Computed values

## InGeS<sub>3</sub> (#162), 2D sheet, 4 layers
HISS results
theoretical energy band gap: 2.64 eV

## Ba<sub>4</sub>Rh<sub>2</sub>AgAuN<sub>2</sub> (#139)
optB88-vdW results
theoretical energy band gap: 0.00 eV

## Co3Si (Pmmn), (100) surface, 7.9 Å film
PBEsol+DMFT results
theoretical energy band gap: 0.00 eV
measured: bulk Co3Si (phase not stated): band gap = 0 eV (metallic, no gap)

## Y<sub>5</sub>Ir<sub>2</sub>, thin (001)-oriented layer, about 7 Å thick, with Cu for the outermost Ir
DFT (r2SCAN) results
theoretical energy band gap: 0.00 eV

## La2PdCuO6, (11-20) film, about 8 Å thick, with Se for the outermost O
MGGAC results
remark: doubtful: a missing or small moment may come from starting with too little spin, or none
theoretical energy band gap: 0.00 eV

## (1 1 0) Mg<sub>4</sub>HfAg<sub>5</sub> surface (#123), 9.0 Å film
HISS results
theoretical energy band gap: 0.00 eV

## Pb2STe (C2/m), (001) surface, 7.2 Å film
hybrid DFT (HSE06) results
theoretical energy band gap: 0.44 eV

## Mo<sub>2</sub>TaNbAs<sub>6</sub> (#8)
DFT (r2SCAN) results
theoretical energy band gap: 0.00 eV